Calculated properties

r2SCAN run on a-GaZnO (Ga:Zn = 1:5), O atom (bonded to 1 Ga and 2 Zn; 3.54 Å from the defect) at an O vacancy holding two H (charge 0; as two H on metals; the missing O was bonded to 4 Zn; nearest metals Zn at 1.7 Å, Zn at 1.8 Å, Zn at 2.8 Å, Zn at 2.9 Å and Zn at 3.7 Å) (remark: such values missed their lab check; a learned potential made the glass; the sign means little, as η is near 1) finished: NQCC C_Q for ¹⁷O = -5.18 MHz, quadrupolar asymmetry parameter ηQ = 0.91
LDA run on Zr-substituted rutile TiO2 (1 Zr_Ti per 8-f.u. cell), fully strained epitaxial (101) film on RuO2, P1 phase, ideal rutile axes (remark: the same calculation in r2SCAN+rVV10 missed its lab check; functionals disagree on whether it's polar; for one orientation of the dopants; the cell is polar, so this may be a frozen ferroelectric's response; r2SCAN+rVV10 missed a lab check of how strain shifts anatase's soft mode; undoped rutile TiO2 comes out much too soft) finished: soft TO mode frequency for E ∥ a = 26 1/cm, soft phonon frequency for polarization along b = 43 1/cm, soft-mode frequency along the c axis = 43 1/cm, ratio of the soft-mode dielectric strength to the ionic permittivity along a = 0.16, relative contribution of the soft mode to the lattice dielectric constant along b = 0.48, fraction of the c-axis ionic permittivity due to the soft mode = 0.22